Computed values

## substrate-free HfO2 film 6 cation layers thick, cut parallel to the (001) plane of the antipolar Pbca crystal, indexed on a 10.0 × 5.2 × 5.0 Å cell, bare, doped with 2 N for O and 1 O vacancy per 52 Å² cell, dopants in the outermost cation layer
r2SCAN on r2SCAN+rVV10 geometries results
remark: not checked against measurements
solution energy (taking up NH3 and giving off H2O): 2.122 eV per N
change on doping in the vacuum-level step (face near the dopants minus far face): -1.06 eV

## a free-standing (111) film of 6 cation layers cut from polar orthorhombic (Pca21) ZrO2, polar axis c, with 1 × (OH⁻ added on the positive face and H⁺ added on the negative face), doped with 2 N for O and 1 O vacancy per 46 Å² cell, dopants in the middle layers
r2SCAN+rVV10 results
remark: not checked against measurements; the doped film is only metastable
solution energy (taking up NH3 and giving off H2O): 3.109 eV per N

## unsupported 6-cation-layer Hf0.5Zr0.5O2 (001) slab cleaved from the monoclinic P21/c phase, Hf and Zr in alternate planes, 2×1 cell, bare, doped with 2 N for O and 1 O vacancy per 53 Å² cell, dopants in the outermost cation layer at the face with the lower vacuum level before doping
PBEsol on r2SCAN+rVV10 geometries results
remark: not checked against measurements
solution energy (taking up NH3 and giving off H2O): 2.266 eV per N
change on doping in the vacuum-level step (face with the higher vacuum level before doping minus face with the lower vacuum level before doping): 0.55 eV

## (10-10) slab in vacuum with 6 cation layers cleaved from bulk wurtzite ZnO (space group P6_3mc), (2×1) supercell, clean surfaces, 2 N_O + 1 V_O per 34 Å², dopants in the outermost cation layer
LDA on r2SCAN+rVV10 geometries results
remark: not checked against measurements
solution energy (taking up NH3 and giving off H2O): 2.026 eV per N
change on doping in the vacuum-level step (face near the dopants minus far face): -0.57 eV